Computed values

ordered AlP0.8As0.2 [I-4, No. 82], (100)-oriented surface, film thickness 4.4 Å
functional: LDA
electron affinity: 4.6 eV

Al1 Ga1 Se3 [Cc, No. 9]
functional: PBEsol
mean distance from Ga to its 4 nearest neighbours: 2.432 Å

zinc-blende GaN [F-43m], (110) surface, 8.0 Å film
functional: PW91
electron affinity: 4.3 eV
measured: GaN (P63mc): electron affinity 4.1 eV

Pt3 Si4 Ti1 [Pm, No. 6]
functional: rev-vdW-DF2
density of states within about 0.4 eV of the Fermi level: 0.499 states/eV per atom

B1 HfC, (001)-oriented surface, film thickness 9.2 Å
functional: PBEsol
work function: 4.0 eV
measured: HfC (Fm-3m): work function 3.4 eV

Nb1 S7 Se1 W3 [P3m1, No. 156], point defect Cl_S (site 1 of 7), 1 in every 21 substituted
functional: GFN1-xTB (tight binding)
remark: doubtful: the average over energy may be far from the value at the Fermi level itself, and can even change the other way
density of states within about 0.4 eV of the Fermi level: 0.240 states/eV per atom

F2 I2 K1 Y1 [R3m, No. 160], point defect Se_I (6-fold site), 1 in every 8 substituted
functional: r2SCAN+rVV10
remark: doubtful: the moment doesn't fit the electron count, so bands are partly filled on this k-mesh
net spin moment of the cell: 0.778 μB
largest spin moment on one atom: 0.175 μB

ZnO [P42/mnm], neutral Zn vacancy, 32-atom cell
functional: PBEsol
net spin moment of the cell: 1.925 μB
largest spin moment on one atom: 0.318 μB

ordered Cd0.5Zn0.5Se0.75Te0.25 [Cm, No. 8], (010)-oriented surface, film thickness 10.5 Å
functional: PET-OMAD-S (machine-learned potential)
surface energy: 0.2 J/m²

ordered Cd0.5Mg0.5Se [Pmc21, No. 26]
functional: PET-OMat-S (machine-learned potential)
shear modulus (Hill average): 15.55 GPa
Young's modulus (Hill average): 41.69 GPa
Poisson's ratio (Hill average): 0.341
longitudinal speed of sound in a polycrystal: 3.865 km/s
transverse speed of sound in a polycrystal: 1.899 km/s
elastic Debye temperature: 208.1 K

Cu3 Sn1 [P63/mmc, No. 194], point defect Pb_Sn, doped with 16.7% lead
functional: r2SCAN
density of states within about 0.4 eV of the Fermi level: 0.252 states/eV per atom

HfTiN2 [P2/m]
functional: PET-OMat-S (machine-learned potential)
volume: 11 Å³ per atom

beta-Si3N4, (0001)-oriented surface, film thickness 7.3 Å
functional: RPBE
remark: doubtful: it includes the strain energy of another functional's geometry
surface energy: 2.5 J/m²
measured: Si3N4 (phase not stated): mean surface energy 1.8 J/m² (clean powder)

SnSi7C8 [Cm]
functional: SevenNet-l3i5+D3(BJ) (machine-learned potential)
bulk modulus: 207 GPa

Bi3 Ge2 Sb3 Se12 Sn1, 2D sheet
functional: PBEsol
density of states within about 0.4 eV of the Fermi level: 0.157 states/eV per atom

Ag1 Pb1 [Pm-3m, No. 221], (110)-oriented surface, film thickness 12.9 Å
functional: r2SCAN
remark: doubtful: it includes the strain energy of another functional's geometry
surface energy: 0.5 J/m²